Calculated properties

formula & space group & case & functional & result & experimental value \\
\hline
Ba-Sr-Pd compound BaSr$_{3}$Pd & No. 107 & - & r²SCAN & lattice parameter a 6.147 Å; unit-cell edge length c 12.69 Å & - \\
Cr-Ni-Sn compound Cr$_{2}$Ni$_{9}$Sn & No. 123 & - & r²SCAN & lattice parameter a 3.587 Å; unit-cell edge length c 10.73 Å & - \\
lithium iridium silver oxide LiIr$_{2}$AgO$_{6}$ & No. 146 & - & GGA-PBEsol & lattice parameter a 5.290 Å; unit-cell edge length c 13.08 Å & - \\
Mg-Pt-Al compound Mg$_{5}$Pt$_{6}$Al & No. 71 & substitutional iron impurity at the platinum site (Fe$_{Pt}$) (13-fold site), 1 in 12 & r²SCAN & lattice parameter a 4.158 Å; unit-cell parameter b 7.061 Å; unit-cell edge length c 12.46 Å; mean distance between the dopant and its 13 nearest neighbours 2.830 Å; relative variation of the volume per atom 0.213 % & - \\
Hf$_{2}$Zr$_{4}$CN$_{5}$ & No. 47 & substitutional sulfur impurity at the nitrogen site (S$_{N}$) (site 1 of 3), 1 in 20 & r²SCAN & lattice parameter a 3.267 Å; unit-cell parameter b 4.610 Å; unit-cell edge length c 9.814 Å; mean distance between the dopant and its 6 nearest neighbours 2.481 Å; relative variation of the volume per atom 1.990 % & - \\
orthorhombic ordered PbSn$_2$Te$_{0.5}$S$_{0.5}$Se$_2$ & Cmmm, no. 65 & - & r²SCAN & lattice parameter a 6.126 Å; unit-cell parameter b 18.29 Å; unit-cell edge length c 6.125 Å; density 6.606 g/cm^3; average nearest-neighbour interatomic distance 2.987 Å; mean bond length at the Pb site for 6-fold coordination 3.073 Å & - \\
Sb$_{2}$AsS$_{2}$ & No. 12 & substitutional ruthenium impurity at the antimony site (Ru$_{Sb}$) (3-fold site), 1 in 12 & r2SCAN+D3(BJ) & lattice parameter a 10.69 Å; unit-cell parameter b 3.908 Å; unit-cell edge length c 12.23 Å; mean distance between the dopant and its 3 nearest neighbours 2.343 Å; relative variation of the volume per atom -2.960 % & - \\
PtTe & R-3m & Ru substituting for Pt, 1 in 14 & r2SCAN+rVV10 & lattice parameter a 3.962 Å; unit-cell edge length c 20.20 Å; mean distance between the dopant and its 6 nearest neighbours 2.643 Å; relative variation of the volume per atom -0.271 % & - \\
high-temperature hexagonal BaAl$_{2}$O$_{4}$ & - & substitutional bromine impurity at the oxygen site (Br$_{O}$) (5-fold site), 12.5% Br & HSE & lattice parameter a 5.337 Å; unit-cell edge length c 10.70 Å; relative variation of the volume per atom 26.48 % & - \\
strontium copper germanide SrCuGe & No. 194 & - & r²SCAN & lattice parameter a 4.169 Å; unit-cell edge length c 9.307 Å & - \\
sulphotsumoite (Bi$_{3}$Te$_{2}$S) & - & - & r2SCAN+D3(BJ) & lattice parameter a 4.321 Å; unit-cell edge length c 23.89 Å & a = 4.316, c = 23.43 Å (sulphotsumoite) \\
Ga$_{3}$Al$_{2}$P$_{4}$Sb & No. 160 & - & HSE & lattice parameter a 3.961 Å; unit-cell edge length c 48.58 Å; density 3.840 g/cm^3; average nearest-neighbour interatomic distance 2.389 Å; minimum interatomic distance 2.357 Å & - \\
TiS$_{2}$I$_{2}$ & No. 12 & - & r2SCAN+D3(BJ) & lattice parameter a 7.104 Å; unit-cell parameter b 11.81 Å; unit-cell edge length c 7.347 Å; density 4.210 g/cm^3; average nearest-neighbour interatomic distance 2.434 Å; cell angle beta (conventional cell) 110.6 degrees & - \\
Ga8Te3Se5 & P3m1 & P substituting for Se (site 5 of 5), 20% P & r2SCAN+D3(BJ) & lattice parameter a 3.874 Å; unit-cell edge length c 32.12 Å; mean distance between the dopant and its 3 nearest neighbours 2.324 Å; relative variation of the volume per atom -2.180 % & - \\
ilmenite-type LiNbO$_{3}$ & No. 148 & substitutional scandium impurity at the niobium site (Sc$_{Nb}$), 1 in 8 & r²SCAN & lattice parameter a 5.226 Å; unit-cell edge length c 14.21 Å; mean distance between the dopant and its 6 nearest neighbours 2.093 Å; relative variation of the volume per atom 0.547 % & - \\
yttrium silver sulfide YAgS$_{2}$ & No. 19 & substitutional bromine impurity at the sulfur site (Br$_{S}$) (site 2 of 2), 1 in 16 & GGA-PBEsol & lattice parameter a 4.007 Å; unit-cell parameter b 6.475 Å; unit-cell edge length c 13.19 Å; mean distance between the dopant and its 5 nearest neighbours 3.054 Å; relative variation of the volume per atom 0.844 % & - \\
zirconium vanadium germanide ZrVGe & No. 139 & substitutional titanium impurity at the vanadium site (Ti$_{V}$), 1 in 10 & r²SCAN & lattice parameter a 3.741 Å; unit-cell edge length c 14.58 Å; mean distance between the dopant and its 8 nearest neighbours 2.689 Å; relative variation of the volume per atom 0.743 % & - \\
K2P3 & Fddd & - & r²SCAN & lattice parameter a 8.342 Å; unit-cell parameter b 14.80 Å; unit-cell edge length c 18.69 Å & - \\
Ba$_{2}$NF & No. 166 & - & r²SCAN & lattice parameter a 3.994 Å; unit-cell edge length c 19.92 Å; density 5.569 g/cm^3; average nearest-neighbour interatomic distance 2.799 Å; minimum interatomic distance 2.753 Å & - \\
Pd2Au2Cu & C2/m & - & r²SCAN & lattice parameter a 8.856 Å; unit-cell parameter b 3.875 Å; unit-cell edge length c 8.936 Å; cell angle beta (conventional cell) 90.38 degrees & - \\
ZrNbCN & No. 99 & substitutional hafnium impurity at the niobium site (Hf$_{Nb}$) (next to 1 C and 5 N), 25% Hf & r²SCAN & lattice parameter a 3.223 Å; unit-cell edge length c 18.29 Å; mean distance between the dopant and its 6 nearest neighbours 2.274 Å; relative variation of the volume per atom 0.992 % & - \\
La-Pd-Bi compound LaPdBi$_{2}$ & No. 129 & - & r²SCAN & lattice parameter a 4.698 Å; unit-cell edge length c 10.01 Å; density 9.968 g/cm^3; average nearest-neighbour interatomic distance 3.061 Å; minimum interatomic distance 2.794 Å & - \\
Fe4Pt3Ni5 & P4/mmm & - & r²SCAN & lattice parameter a 3.660 Å; unit-cell edge length c 11.06 Å & - \\
KCu2TaSe4 & Pm & - & r²SCAN & lattice parameter a 5.673 Å; unit-cell parameter b 7.745 Å; unit-cell edge length c 9.975 Å & - \\